Ni2Pt3O8 [C2/m, No. 12] by r²SCAN+U and HSE06 → electronic permittivity 5.99, ionic permittivity 3.02, refractive index 2.45, birefringence 0.416, reflectance below the gap 0.176, electronic polarisability 21.9 Å³ per formula unit
CaLaAsTe [R3m, No. 160] by HSE → electronic permittivity 8.35, refractive index 2.89, birefringence 0.130, reflectance below the gap 0.236, electronic polarisability 20.9 Å³ per formula unit
LaPS4 [P2_1/m, No. 11] by r²SCAN and r²SCAN+rVV10 → electronic permittivity 4.96, refractive index 2.23, birefringence 0.294, reflectance below the gap 0.145, electronic polarisability 20.4 Å³ per formula unit, highest polar longitudinal frequency 632 cm-1
YNbRh2Bi2 [Pmn2_1, No. 31] by r²SCAN → electronic permittivity 19.3, ionic permittivity 6.79, refractive index 4.39, birefringence 0.056, reflectance below the gap 0.395, electronic polarisability 27.5 Å³ per formula unit
KNd2CuS4 [Cmcm] by r²SCAN → electronic permittivity 5.92, ionic permittivity 8.96, refractive index 2.43, birefringence 0.254, reflectance below the gap 0.174, electronic polarisability 29.3 Å³ per formula unit
YCd4O(BO3)3 [Cm, No. 8] by r²SCAN → electronic permittivity 3.57, refractive index 1.89, birefringence 0.075, reflectance below the gap 0.095, electronic polarisability 23.6 Å³ per formula unit, highest polar longitudinal frequency 1351 cm-1
Hf(SO4)2 [Pnma, No. 62] by r²SCAN → electronic permittivity 3.15, ionic permittivity 6.85, refractive index 1.78, birefringence 0.042, reflectance below the gap 0.078, electronic polarisability 12.7 Å³ per formula unit
ScGaS3 [Pnma] by r²SCAN → electronic permittivity 5.45, ionic permittivity 4.68, refractive index 2.33, birefringence 0.217, reflectance below the gap 0.160, electronic polarisability 16.5 Å³ per formula unit
FeON [I4/mmm, No. 139] by r²SCAN and PBEsol+U → electronic permittivity 10.4, ionic permittivity 24.7, refractive index 3.23, birefringence 1.493, reflectance below the gap 0.278, electronic polarisability 5.73 Å³ per formula unit
Ba2Co(AsO4)2 [P-1, No. 2] by HSE → electronic permittivity 2.90, refractive index 1.70, birefringence 0.076, reflectance below the gap 0.068, electronic polarisability 19.8 Å³ per formula unit
BaSrAg2P2 [P-3m1] by r²SCAN and r²SCAN+rVV10 → electronic permittivity 10.9, ionic permittivity 10.4, refractive index 3.30, birefringence 0.646, reflectance below the gap 0.286, electronic polarisability 26.7 Å³ per formula unit
C10H20CaN2O8S2 [P-1, No. 2] by r²SCAN and r²SCAN+rVV10 → electronic permittivity 2.50, ionic permittivity 1.42, refractive index 1.58, birefringence 0.126, reflectance below the gap 0.051, electronic polarisability 30.8 Å³ per formula unit
Ba2Ce(CO3)3F [P21/m] by HSE → electronic permittivity 2.86, refractive index 1.69, birefringence 0.146, reflectance below the gap 0.066, electronic polarisability 19.7 Å³ per formula unit [experiment: Ba2Ce(CO3)3F (phase not stated): refractive index 1.728 (at 589 nm, greatest principal value)]
Sr2CuF6 [Cmce, No. 64] by HSE → electronic permittivity 2.17, refractive index 1.47, birefringence 0.016, reflectance below the gap 0.037, electronic polarisability 9.01 Å³ per formula unit
ZnHfN2 [P3m1] by r²SCAN → electronic permittivity 7.47, ionic permittivity 26.4, refractive index 2.73, birefringence 0.248, reflectance below the gap 0.215, electronic polarisability 7.86 Å³ per formula unit
BaCaGa4O8 [Imm2, No. 44] by r²SCAN → electronic permittivity 3.32, ionic permittivity 8.01, refractive index 1.82, birefringence 0.043, reflectance below the gap 0.085, electronic polarisability 20.3 Å³ per formula unit
RbPt2S3 [R-3m, No. 166] by HSE → electronic permittivity 6.58, refractive index 2.56, birefringence 0.987, reflectance below the gap 0.193, electronic polarisability 22.8 Å³ per formula unit
NaAuO2 [Cmcm] by r²SCAN → electronic permittivity 4.01, ionic permittivity 3.40, refractive index 2.00, birefringence 0.735, reflectance below the gap 0.112, electronic polarisability 7.02 Å³ per formula unit
As2S3O12 [P2_1/c, No. 14] by HSE → electronic permittivity 2.77, refractive index 1.66, birefringence 0.103, reflectance below the gap 0.062, electronic polarisability 20.5 Å³ per formula unit
AgCd2AlO4 [I-42m, No. 121] by HSE → electronic permittivity 3.91, refractive index 1.98, birefringence 0.033, reflectance below the gap 0.108, electronic polarisability 13.5 Å³ per formula unit
MgBeTe2 [P-4m2, No. 115] by HSE → electronic permittivity 5.91, refractive index 2.43, birefringence 0.005, reflectance below the gap 0.174, electronic polarisability 16.4 Å³ per formula unit
M-Nb2O5 by HSE → electronic permittivity 4.45, refractive index 2.11, birefringence 0.088, reflectance below the gap 0.127, electronic polarisability 12.7 Å³ per formula unit [experiment: Nb2O5 (B, C2/c): refractive index 2.64 (at 632.8 nm)]
SrInF5 [C2/c, No. 15] by r²SCAN → electronic permittivity 2.02, ionic permittivity 4.29, refractive index 1.42, birefringence 0.009, reflectance below the gap 0.030, electronic polarisability 7.55 Å³ per formula unit
In3AsO7 [C222_1, No. 20] by r²SCAN → electronic permittivity 4.41, ionic permittivity 20.4, refractive index 2.10, birefringence 0.030, reflectance below the gap 0.126, electronic polarisability 15.9 Å³ per formula unit
wurtzite MgSe [P6_3mc, No. 186] by r²SCAN and r²SCAN+rVV10 → electronic permittivity 4.24, ionic permittivity 2.43, refractive index 2.06, birefringence 0.024, reflectance below the gap 0.120, electronic polarisability 6.45 Å³ per formula unit [experiment: MgSe (rock salt, Fm-3m): refractive index 2.44 (at 589 nm); MgSe (rock-salt, Fm-3m): electronic permittivity 5.95]
Sr3WO6 [C2/m, No. 12] by r²SCAN → electronic permittivity 3.92, ionic permittivity 24.4, refractive index 1.98, birefringence 0.015, reflectance below the gap 0.108, electronic polarisability 17.5 Å³ per formula unit
BaAg2SnSe4 [I222, No. 23] by HSE → electronic permittivity 6.70, refractive index 2.59, birefringence 0.268, reflectance below the gap 0.196, electronic polarisability 34.8 Å³ per formula unit
otavite (CdCO3) [R-3c, No. 167] by r²SCAN → electronic permittivity 3.13, ionic permittivity 6.62, refractive index 1.77, birefringence 0.221, reflectance below the gap 0.077, electronic polarisability 5.70 Å³ per formula unit [experiment: refractive index 1.607 (calcite type, at 589 nm, along c)]
SrCoRuO6 [P312, No. 149] by r²SCAN+U and HSE06 → electronic permittivity 7.53, ionic permittivity 6.46, refractive index 2.74, birefringence 1.085, reflectance below the gap 0.217, electronic polarisability 18.9 Å³ per formula unit
mullite-type Al5O6(BO3) by r²SCAN → electronic permittivity 2.58, ionic permittivity 3.90, refractive index 1.61, birefringence 0.024, reflectance below the gap 0.054, electronic polarisability 13.5 Å³ per formula unit
BaAl2Sb2O7 [R32, No. 155] by HSE → electronic permittivity 3.14, refractive index 1.77, birefringence 0.107, reflectance below the gap 0.078, electronic polarisability 20.6 Å³ per formula unit
La2CoScO6 [Fm-3m, No. 225] by HSE → electronic permittivity 5.12, refractive index 2.26, birefringence 0.000, reflectance below the gap 0.150, electronic polarisability 16.4 Å³ per formula unit